When tetragonal (P42/nmc) HfO2 with Tm on 12.5% of the cation sites and compensating vacancies on 3.12% of the O sites (stress-free, one quasi-random Hf28Tm4O62 cell) is calculated with PBEsol (remark: not checked against measurements; the tetragonal cell is distorted, and is tetragonal only on average; the cell is held, and may deform if free; nearer to cubic than to tetragonal), the tr(ε∞)/3 is 5.04.
When polar orthorhombic (Pca21) Hf0.5Zr0.5O2 with Er on 18.8% of the cation sites and compensating vacancies on 4.69% of the O sites (unstressed, disorder represented by a single Hf13Zr13Er6O61 quasirandom cell) is calculated with r2SCAN+rVV10 (remark: not checked against measurements; the polar phase is strongly distorted; a more distorted form of the stress-free polar phase is lower), the tr(ε∞)/3 is 4.68.
When tetragonal (P42/nmc) HfO2 with Al on 6.25% of the cation sites and V on 6.25% of the cation sites (stress-free, one quasi-random Hf28Al2V2O64 cell) is calculated with HSE06 (remark: not checked against measurements; the tetragonal cell is distorted, and is tetragonal only on average), the tr(ε∞)/3 is 4.41.
When ZrO2 in the polar orthorhombic Pca2_1 structure with Al replacing 12.5% and Ti replacing 6.25% of the cations, charge-balanced by vacancies on 3.12% of the O sites (unstressed, disorder represented by a single Zr26Al4Ti2O62 quasirandom cell) is calculated with LDA (remark: not checked against measurements), the tr(ε∞)/3 is 5.30.
We ran r2SCAN+rVV10 on polar orthorhombic (Pca21) HfO2 with Al on 12.5% of the cation sites and compensating vacancies on 3.12% of the O sites (unstressed, disorder represented by a single Hf28Al4O62 quasirandom cell) (remark: not checked against measurements; a more distorted form of the stress-free polar phase is lower) and found that its tr(ε∞)/3 is 4.50.
We ran r2SCAN+rVV10 on Si-substituted HfO2 with the tetragonal P42/nmc structure and an Si cation fraction of 3.12% (unstressed, disorder represented by a single Hf31SiO64 quasirandom cell) (remark: not checked against measurements; the cell is held, and may deform if free) and found that its tr(ε∞)/3 is 4.72.
We ran r2SCAN on Sr,Ta-codoped polar orthorhombic ZrO2 (Pca2₁) with 3.12% Sr and 6.25% Ta on the cation sites (unstressed, disorder represented by a single Zr29Ta2SrO64 quasirandom cell) (remark: not checked against measurements) and found that its tr(ε∞)/3 is 5.04.
When monoclinic HfO2, space group P21/c, with Lu on 6.25% and Nb on 6.25% of cation sites (unstressed, disorder represented by a single Hf28Lu2Nb2O64 quasirandom cell) is calculated with r2SCAN+rVV10 (remark: not checked against measurements), the tr(ε∞)/3 is 4.68.
We ran PBEsol on Ce-substituted HfO2 with the tetragonal P42/nmc structure and an Ce cation fraction of 12.5% (unstressed, disorder represented by a single Hf28Ce4O64 quasirandom cell) (remark: not checked against measurements; the tetragonal cell is distorted, and is tetragonal only on average) and found that its tr(ε∞)/3 is 5.56.
We ran HSE06 on tetragonal (P42/nmc) HfO2 with Sn on 3.12% of the cation sites (stress-free, one quasi-random Hf31SnO64 cell) (remark: not checked against measurements) and found that its tr(ε∞)/3 is 4.45.
We ran PBEsol on tetragonal (P42/nmc) HfO2 with N on 3.12% of the anion sites and F on 3.12% of the anion sites (Hf32O60N2F2 supercell, cell shape and volume relaxed to zero stress) (remark: not checked against measurements; the tetragonal cell is distorted, and is tetragonal only on average) and found that its tr(ε∞)/3 is 5.15.
When monoclinic (P21/c) Hf0.5Zr0.5O2 with Cd on 3.12% of the cation sites and compensating vacancies on 1.56% of the O sites (stress-free, one quasi-random Zr16Hf15CdO63 cell) is calculated with PBEsol (remark: not checked against measurements), the tr(ε∞)/3 is 5.10.